With harmonic transition-state theory on r2SCAN+rVV10//rev-vdW-DF2, we obtain for the reaction AlH3(N(CH3)3)* → AlH2(N(CH3)3)* + H* on Al/Rh-terminated RhAl(110) precovered with 3.0 PF3 per nm² (1.01 nm² cell) (remark: the same calculation in rev-vdW-DF2 missed its lab check on clean surfaces' barriers; may be too fast, as any rise to the separated fragments isn't counted) a log₁₀ of the forward rate constant kf (s⁻¹) at 200 °C of 12.9, a log₁₀ of the forward rate constant kf (s⁻¹) at 300 °C of 12.9, a log₁₀ of the forward rate constant kf (s⁻¹) at 400 °C of 13.0 and a log10(reaction probability per collision from the gas) at 300 °C, site blocking by the layer ignored of 0.0. With rev-vdW-DF2//r2SCAN+rVV10, we obtain for the reaction InCl3(g) → InCl2* + Cl* (dissociative adsorption; InCl2 goes to the Si rest atom and Cl to the Si adatom) at an adatom and the nearest rest atom (bare Si and bare Si) on clean Si(111)-2×2 with adatoms (1.54 nm² cell) (remark: not checked against measurements) an energy of the product relative to the separated reactants of -2.55 eV. Calculations on the Mo interstitial in sapphire (Al2O3) (charge +1, spin 1/2, about Ci symmetry, nucleus: Mo with 6 O at 2.12 to 2.14 Å and 2 Al at 2.26 Å, part of the defect and with the most spin) with HSE06 (remark: not checked against measurements) yield a ⁹⁵Mo quadrupolar coupling constant CQ of -6.86 MHz and a quadrupole asymmetry parameter of 0.20. With PBEsol, we obtain for layered hexagonal AlN co-doped with 8.33 cat% Zn and 8.33 cat% Zr, held flat (clamped to the wurtzite phase's (0001) plane at +1% biaxial strain, one quasi-random Al40Zn4Zr4N48 cell) (remark: not checked against measurements) a cell parameter a of 3.203 Å and a c lattice parameter of 4.479 Å. Calculations on Ir(C2H4)2Cp adsorbed on Ir(211) precovered with 7.7 O per nm² (1.82 nm² cell) with r2SCAN+rVV10//rev-vdW-DF2 (remark: the same calculation in rev-vdW-DF2 missed its lab check on clean surfaces) yield a formation energy (against Ir(C2H4)2Cp(g)) of -2.32 eV. With optB88-vdW//rev-vdW-DF2, we obtain for the decomposition of Ni(CO)4* to Ni(CO)3* + CO* on CO-covered Al/Ni-terminated NiAl(110) at 4.3 CO/nm² (0.94 nm² cell) (remark: the same calculation in rev-vdW-DF2 missed its lab check on clean surfaces' barriers; the clean surface was searched harder than the layer; the clean surface's value is doubtful) a change in transition-state energy from the clean surface, with both energies relative to the gas of 0.28 eV. With r2SCAN with HSE06 band edges, we obtain for Bi on As's site in InAl3As4 in P-43m (an ordered alloy, in the growth that favours it most, with chemical potentials relative to the elements of 0 eV for Bi and -0.6 eV for As) (remark: not checked against measurements) an energy of formation for net charge 0 with the electron chemical potential at the VBM of 0.89 eV and a midgap formation energy of 0.89 eV. With r2SCAN+rVV10, we obtain for the etch step (*Ge)2(*GeH)Ge(OH) + H2O(g) → (*Ge)(*GeH)Ge(OH)2 + *GeH (H2O breaking the Ge-Ge back bond) on Ge(100)-(2×1) surface with one OH and one H per dimer (all OH on the same side of the dimer row) (at the Ge that starts bonded to O at 1.80, Ge at 2.44, Ge at 2.45 and Ge at 2.52 Å, whose 2.45 Å bond breaks, 1.28 nm² cell) a ZPE(TS) − ZPE(adsorbed reactant) of -0.16 eV, a transition-state ZPVE relative to that of the separated reactants of -0.06 eV, a ZPE correction to the reactant adsorption energy of 0.1 eV and a ΔZPE_rxn (separated reactants → product) of 0.00 eV.